Calculated properties

Within DFT (PBEsol), Fe2SN3 in Pm is found to have a net spin moment of 0.11 μB/atom.